First-principles data

In for Ge in plane 1 (site 3, with 2 Ge and 2 Si as neighbours) at a contact of amorphous Ti0.50(Si,Ge)0.50 on Si0.5Ge0.5, sample 7 / r2SCAN (VASP, relaxed, spin orbit: False) / segregation energy from the bulk -1.12 eV / shift of the electron barrier 0.385 eV / volume added by the dopant 4.86 Å³
a Σ3(112) grain boundary in Cu with C in hole 1, in a 4-fold cell / PET-MAD (a learned potential) / segregation energy per defect -0.615 eV / boundary energy 0.497 J/m² / excess volume 0.192 Å
Si hopping along O-Ge(for Si⁴⁺)-NH(for O) at a Si(110)/SiO2 interface, model D (around 28: Si-O-Si 158° and 135°) at +3.8% strain / HSE / formation energy relative to the atom in crystalline Si 2.64 eV / energy change in the hop -0.856 eV
Ge diffusion along Si⁴⁺–O–Si⁴⁺ in a-SiO$_{2}$ (model G, site 29, ∠Si–O–Si = 133°) at ε = +4.0% / PET-MAD (a learned potential) / energy change in the hop 0.112 eV / migration barrier 0.823 eV
O/Rh(111) system at an applied strain of +3% / the mean of r2SCAN and BEEF-vdW / O adsorption energy at 1/4 ML -2.06 eV / O adsorption energy from 1/4 to 1/2 ML -1.66 eV / O adsorption energy from 1/2 to 1 ML -1.13 eV / upright O vibration at 1/4 ML 409 cm⁻¹ / energy of swapping the top two layers under oxygen 0.00 eV/atom
O/Ir(111) system at an applied strain of -2% / r2SCAN (our DFT code) / O adsorption energy at 1/4 ML -1.62 eV / change in work function at 1/4 ML 0.51 eV
O* on the Co monolayer of Co/Cu/Ni(111) / the mean of r2SCAN and BEEF-vdW (remark: may be unconverged) / change in work function at 1/4 ML 0.25 eV
oxygen on Re(0001) at +2% strain / HSE06 (our DFT code) / O adsorption energy at 1/4 ML -3.93 eV / O adsorption energy from 1/4 to 1/2 ML -3.90 eV / change in work function at 1/4 ML 0.08 eV
O adsorbed on monolayer Cu on Ru(0001) / BEEF-vdW (VASP) / O adsorption energy at 1/4 ML -1.66 eV / O adsorption energy from 1/4 to 1/2 ML -0.567 eV / change in work function at 1/4 ML 1.08 eV / upright O vibration at 1/4 ML 409 cm⁻¹
Σ3(111) GB in Mo with a vacancy at its compressed site / r²SCAN / segregation energy per defect -3.12 eV / boundary energy 1.98 J/m² / excess volume 0.307 Å / specific resistance 0.7794 fΩ m²
O$_{2}$/Nb(110) (θ$_{O}$ = 1/2 ML) / r2SCAN (our DFT code) / O2 dissociation barrier 0.00 eV / O2 dissociative adsorption energy -8.56 eV / work function before O2 arrives 4.83 eV
a Σ5(310) grain boundary in W with Cl in hole 3 / PET-MAD (a learned potential) / segregation energy per defect -3.10 eV / boundary energy -0.975 J/m² / excess volume 1.43 Å
oxygen on a monolayer of Rh on Os on Pt(111) / the mean of r2SCAN and BEEF-vdW / O adsorption energy at 1/4 ML -1.89 eV / O adsorption energy from 1/4 to 1/2 ML -1.40 eV / O adsorption energy from 1/2 to 1 ML -0.677 eV / change in work function at 1/4 ML 0.81 eV / upright O vibration at 1/4 ML 443 cm⁻¹ / energy of swapping the top two layers under oxygen -0.10 eV/atom
Mo Σ3(112) grain boundary with O at interstitial site 1 (2-fold supercell) / r²SCAN / segregation energy per defect -1.58 eV / boundary energy -0.358 J/m² / excess volume 0.313 Å / specific resistance 0.9582 fΩ m²
Σ3(111) grain boundary in Co with substitutional C at the tight site (4-fold supercell) / r²SCAN / segregation energy per defect 1.02 eV / boundary energy 0.915 J/m² / excess volume 0.526 Å
Σ3 twist (110) grain boundary in Mo with S in hole 1 and its roomy atom taken out and its tight atom taken out / PET-MAD (a learned potential) / segregation energy per defect -1.57 eV / excess volume 0.971 Å